formula	space group	system	theory	result
RbCuAlN2	P-4m2, no. 115	(001)-plane biaxial strain: +1%	PBEsol	cell length a 3.678 angstrom; length of lattice vector c 6.196 angstrom; ρ 4.042 g/cm³; ⟨d_NN⟩ 2.179 angstrom; shortest Cu–X distance (X in the first shell) 1.968 angstrom; distance from copper to the furthest atom in its first coordination sphere 1.968 angstrom
ordered Sn1.5Ge0.5SiN4	Pm, no. 6	under 2 GPa	r2SCAN	cell length a 8.067 angstrom; cell length b 3.160 angstrom; length of lattice vector c 8.308 angstrom; ρ 5.333 g/cm³; ⟨d_NN⟩ 1.836 angstrom; shortest Si–X distance (X in the first shell) 1.714 angstrom
Ti2NbN3	Immm, no. 71	(001)-plane biaxial strain: +2.25%	r2SCAN	cell length a 3.097 angstrom; cell length b 4.400 angstrom; length of lattice vector c 9.015 angstrom; ρ 6.236 g/cm³; ⟨d_NN⟩ 2.139 angstrom; shortest Nb–X distance (X in the first shell) 2.200 angstrom
Ba2SnPbO6	Fm-3m, no. 225	-	PBE	cell length a 8.527 angstrom; ρ 7.463 g/cm³; ⟨d_NN⟩ 2.279 angstrom; shortest Ba–X distance (X in the first shell) 3.015 angstrom; distance from barium to the furthest atom in its first coordination sphere 3.015 angstrom
Ba3ZrTi2O9	Pmm2, no. 25	[001] axis strained uniaxially by -2%	r2SCAN	cell length a 4.093 angstrom; cell length b 12.16 angstrom; length of lattice vector c 4.076 angstrom; ρ 6.082 g/cm³; ⟨d_NN⟩ 2.126 angstrom; shortest O–X distance (X in the first shell) 1.846 angstrom
PbCdS2	P3m1	-	PBE	cell length a 4.259 angstrom; length of lattice vector c 7.820 angstrom; ρ 5.188 g/cm³; ⟨d_NN⟩ 2.641 angstrom; shortest Pb–X distance (X in the first shell) 2.787 angstrom; distance from lead to the furthest atom in its first coordination sphere 3.119 angstrom
BaHfTi2O7	Imma	at 4 GPa	r2SCAN	cell length a 6.852 angstrom; cell length b 7.345 angstrom; length of lattice vector c 10.54 angstrom; ρ 6.557 g/cm³; ⟨d_NN⟩ 2.004 angstrom; shortest Ti–X distance (X in the first shell) 1.814 angstrom
Ge3Si2C	Imm2, no. 44	under 15 GPa	PBEsol	cell length a 3.465 angstrom; cell length b 3.564 angstrom; length of lattice vector c 15.21 angstrom; ρ 5.057 g/cm³; ⟨d_NN⟩ 2.114 angstrom; shortest Si–X distance (X in the first shell) 1.948 angstrom
Pr2FeGe5Si	C2/m	-	PBE	cell length a 8.135 angstrom; cell length b 8.355 angstrom; length of lattice vector c 11.02 angstrom; angle β between the conventional lattice vectors a and c 100.8 deg
BaNi2PAs	P4mm, no. 99	[110] axis strained uniaxially by +1.6%	PBE	cell length a 3.984 angstrom; length of lattice vector c 6.159 angstrom; ρ 6.127 g/cm³; ⟨d_NN⟩ 2.520 angstrom; shortest Ba–X distance (X in the first shell) 3.313 angstrom; distance from barium to the furthest atom in its first coordination sphere 3.984 angstrom
La2TaAsO8	Cm, no. 8	(001)-plane biaxial strain: -3%	PBEsol	cell length a 13.66 angstrom; cell length b 3.789 angstrom; length of lattice vector c 5.772 angstrom; ρ 7.357 g/cm³; ⟨d_NN⟩ 1.960 angstrom; shortest O–X distance (X in the first shell) 1.777 angstrom
VPtNi	Pmmm, no. 47	(001)-plane biaxial strain: +1.5%	PBEsol	cell length a 2.696 angstrom; cell length b 3.645 angstrom; length of lattice vector c 7.886 angstrom; ρ 13.06 g/cm³; ⟨d_NN⟩ 2.536 angstrom; shortest Ni–X distance (X in the first shell) 2.436 angstrom